Compound; Symmetry; Functional; Result
tetragonal NbAsO₅; P4/n, tetragonal; r²SCAN+rVV10; theoretical smallest direct gap 3.778 eV
rhombohedral In₂Ga₃P₃Sb₂; R3m, rhombohedral; r²SCAN+SOC; volume 25.8 Å³/atom